{"compound": "MgCu₂", "space_group": "Fd3̄m, no. 227", "method": "r2SCAN-L", "ΔEf [eV/atom]": -0.13, "measured": "formation enthalpy = -35 kJ/mol (C15)"}